Calculated properties

When orthorhombic KCuS in Pnma is calculated with r²SCAN, the lattice parameter along the a axis is 10.77 Å, the lattice parameter b is 5.243 Å, the lattice constant c is 6.247 Å, the density ρ is 2.536 g/cm3 and the avg. NN distance r_NN is 2.479 Å.